Hf3MoRu2 (space group P4/mmm) was studied in MACE-MPA-0 (machine-learned potential), where its bulk modulus equals 189 GPa. Within PBEsol, SrMg2Si2O7 (space group Imm2) is found to have a bulk modulus of 135 GPa. Within PBEsol, AgLaF4 (space group P4/mmm) is found to have a bulk modulus of 75 GPa. LiAgGa₂Te₄ (space group I4̄2m, No. 121) was studied in PBEsol, where its bulk modulus equals 39 GPa. In₂CoNiSb₂ (space group R3m, No. 160) was studied in PBEsol, where its bulk modulus equals 102 GPa. Within rVV10, SnPt₃Se₈ (space group C2/m, No. 12) is found to have a bulk modulus of 48 GPa. CsLiO₂Cl (space group Cm, No. 8) was studied in HSE06, where its bulk modulus equals 16 GPa. Zn5Se3Te2 (space group C2/m) was studied in PET-OMAD-S (machine-learned potential), where its bulk modulus equals 56 GPa. CaLuS₂ (space group P4/mmm, No. 123) was studied in PBEsol, where its bulk modulus equals 87 GPa. Within PET-MAD-S 1.6 (machine-learned potential), ZrCu₄Al (space group F4̄3m, No. 216) is found to have a bulk modulus of 126 GPa. Within PET-MAD-S 1.6 (machine-learned potential), Ca₂GeS₃ (space group P3̄m1, No. 164) is found to have a bulk modulus of 61 GPa. Within EAM (force field), Mo5CuAl2 (space group P-4m2) is found to have a bulk modulus of 184 GPa. Within PET-OMAD-S (machine-learned potential), Pt₃In₂S₂ (space group R3̄m, No. 166) (remark: doubtful: the cell is unstable against strain in DFT) is found to have a bulk modulus of 84 GPa. Rb₂VF₄ (space group I4/mmm, No. 139) was studied in LC-ωPBE, where its bulk modulus equals 42 GPa. La₂Pt (space group I4/mcm, No. 140) was studied in PET-OMat-S (machine-learned potential), where its bulk modulus equals 55 GPa. Mg3Se2Te (space group Imm2) was studied in PBEsol, where its bulk modulus equals 43 GPa.